vacuum-separated HfO₂ (001) slab containing 6 cation planes and constructed from the tetragonal structure (space group P42/nmc), each surface loses 1 O per 25 Å² cell and gains 2 Cl per O lost, hkl referred to a 3.6 × 3.6 × 5.2 Å cell by HSE06 on r2SCAN+rVV10 geometries (remark: not checked against measurements; the bare film is only metastable; it may have no barrier to the lower form; only metastable) -> oxygen-to-chlorine substitution energy of the bare film per O replaced by 2 Cl (reactant HCl, byproduct H₂O, negative if favorable) 0.049 eV, shift in bulk-based ionization potential from the bare-slab value (averaged over both surfaces) 0.96 eV